{"compound": "non-crystalline InGaZnO4 formed by cooling at 270 kelvin per picosecond", "system": "O atom (bonded to 1 In and 2 Ga; 2.93 Å from the defect) at an O vacancy holding one H (charge -1; as H on metal; the missing O was bonded to 2 In and 1 Ga; nearest metals Ga at 1.6 Å, In at 2.1 Å, In at 2.7 Å, Ga at 3.5 Å and Ga at 3.6 Å)", "method": "HSE06 on r²SCAN geometries", "remark": "such values missed their lab check; a learned potential made the glass; it may ionize in a larger cell; metals trap two of the electrons, and in HSE06 such forms are almost never as stable as charge +1", "C_Q(¹⁷O) [MHz]": 6.18}
{"compound": "wurtzite ZnO", "space_group": "P63mc", "system": "Mn on Zn's site, charge +1, spin 2, about Cs symmetry, nucleus: Mn with 4 O at 1.88 to 1.94 Å, part of the defect and with the most spin", "method": "DD-PBE0 on HSE06 geometries", "remark": "not checked against measurements", "e²Qq/h (⁵⁵Mn) [MHz]": -56.8}
{"compound": "atomistic model 3 of SiO2 on the (001) surface of silicon", "system": "Si atom (bonded to 3 O at 1.62 to 1.65 Å; 0.0 Å from the defect's centre; 3.6 Å into the amorphous SiO2 from the interface) at a Si dangling bond (backed by three O) (charge 0; spin moment 1 μB; 3.6 Å into the amorphous SiO2 from the interface) in a stack", "method": "HSE", "remark": "one small model of the interface", "q_IAO(Si) in the ground state [e]": 1.40}
{"compound": "gas-phase dissociative electron attachment e⁻ + GeF4(PMe3) → GeF4⁻ + PMe3", "method": "ωB97M-V//ωB97X-D3(BJ)", "remark": "not checked against measurements", "thermodynamic threshold energy at 0 K [eV]": -0.66}
{"compound": "C15 LuAl2", "system": "r2SCAN structure", "method": "r²SCAN+SOC", "areal ballistic conductance for transport normal to the (001) plane [×10¹⁵ S/m²]": 0.510, "areal ballistic conductance for transport normal to the (110) plane [×10¹⁵ S/m²]": 0.527, "areal ballistic conductance for transport normal to the (111) plane [×10¹⁵ S/m²]": 0.535}
{"compound": "ζ-Nb2O5", "system": "P at the O position, on the 4e site with 2 Nb neighbours at a mean 1.93 Å, with the pure elements as reservoirs", "method": "rev-vdW-DF2 with HSE06 band edges", "remark": "a lower state may be missing; an unsure finite-size correction; not checked against measurements", "defect formation energy E^f for a mid-gap Fermi level [eV]": -1.11, "most stable charge state with the Fermi level at midgap [e]": 7}
{"compound": "SiI2 adsorbed on CsCl-type RuSi(110) with Ru/Si termination", "method": "detailed balance with unit sticking on RPBE//rev-vdW-DF2", "remark": "the same calculation in rev-vdW-DF2 missed its lab check on binding energies; some starts fell apart, so it may be short-lived", "log10 of the thermal desorption rate constant k_des in s⁻¹ at 200 °C": 2.5, "log10 of the thermal desorption rate constant k_des in s⁻¹ at 300 °C": 5.0, "log10 of the thermal desorption rate constant k_des in s⁻¹ at 400 °C": 6.7}
{"compound": "gaseous TaF3(NH2)⁻", "system": "singlet, anion of: amidotrifluorotantalum", "method": "ωB97X-D3(BJ)", "length of the shortest bond between central Ta and ligand F [Å]": 1.921, "longest Ta–F distance from the central atom to a ligand [Å]": 1.942, "Ta–N interatomic distance [Å]": 2.028, "smallest F–Ta–F valence angle [degrees]": 92, "maximum F-Ta-F angle [degrees]": 175, "smallest F–Ta–N bond angle [degrees]": 87}